DFT results

Formula & System & Theory & Remark & Isotropic hyperfine coupling constant A_iso of the 89Y nucleus with the most spin density, charge state 0 [MHz] \\
\hline
H interstitial near the amorphous Y2O3/amorphous SiO2 interface & within amorphous Y2O3, 3.7 Å off interface 1, attached to 1 O in charge state q = +1, to 3 Y in charge state q = -1 & HSE06 & one site in one model; the H stays a proton, with its electrons on the stack's own atoms; this method missed its lab check & -100.7 \\